vdW-DF-cx gives trigonal magnesium perchlorate (space group P-3, No. 147) a theoretical minimum vertical gap of the isolated monolayer minus its band gap of 0.00 eV, a monolayer ionization potential of 8.99 eV, a work function difference ΔΦ between the two faces of a free-standing layer of 0.00 eV, a theoretical band gap shift of the free-standing single layer relative to the bulk of 0.23 eV and a total magnetic moment per area of an isolated single layer of 0 μB per nm².